At the rev-vdW-DF2 level, H at the Mo(110)/bilayer graphene coincidence interface (1.12 nm² per solute atom, 16:22 coincidence of surface unit cells, 6.2° in-plane rotation, strain in graphene of -0.1% and -2.6%) (remark: not checked against measurements; an idealized interface, with no sites tried inside the graphene) shows a segregation energy from interstitial solution in bulk molybdenum to the energetically most favourable site (negative if bound) of -1.00 eV.